Simulation summary

[r²SCAN+U] Cr1 Li1 O8 W2 (C2/c): Cr spin moment magnitude (with SOC) = 2.40 Bohr magnetons
[r2SCAN] Al5 Ce1 Pt3 (Pnma): Ce spin moment magnitude (with SOC) = 0.89 Bohr magnetons
[r2SCAN] Sc3 Sn2 Zr1 (P-4m2): Zr spin moment magnitude (with SOC) = 0.58 Bohr magnetons
[r²SCAN+rVV10] K3LiU3S8 (R-3m): U spin moment magnitude (with SOC) = 1.77 Bohr magnetons, net spin magnetic moment including spin–orbit interaction = 5.67 μB per formula unit
[r²SCAN+U] Zn2CoTeO6 (C2/c): Co spin moment magnitude (with SOC) = 2.60 Bohr magnetons
[r²SCAN+U] MnTi2SbO8 (Cmmm): Mn spin moment magnitude (with SOC) = 3.36 Bohr magnetons
[r2SCAN] Co1 Pt1 Sc1 Sn1 (F-43m): Co spin moment magnitude (with SOC) = 1.77 Bohr magnetons, Pt spin moment magnitude (with SOC) = 0.20 Bohr magnetons, net spin magnetic moment including spin–orbit interaction = 1.93 μB per formula unit
[r2SCAN] A15 Cr3Ir: Cr spin moment magnitude (with SOC) = 2.04 Bohr magnetons
[r2SCAN] Ca3PuN4 (C2/m): N spin moment magnitude (with SOC) = 0.09 Bohr magnetons, net spin magnetic moment including spin–orbit interaction = 0.91 μB per formula unit
[r²SCAN+rVV10] Br12 Cu5 Pu1 (C2/m): Pu spin moment magnitude (with SOC) = 4.33 Bohr magnetons, net spin magnetic moment including spin–orbit interaction = 2.87 μB per formula unit
[r²SCAN+rVV10] Tl2NpCl4F2 (C2/m): Np spin moment magnitude (with SOC) = 2.38 Bohr magnetons, net spin magnetic moment including spin–orbit interaction = 2.87 μB per formula unit
[r²SCAN+U] Fe3 H6 O14 S2 Tl1 (R-3m): Fe spin moment magnitude (with SOC) = 4.04 Bohr magnetons, net spin magnetic moment including spin–orbit interaction = 5.00 μB per formula unit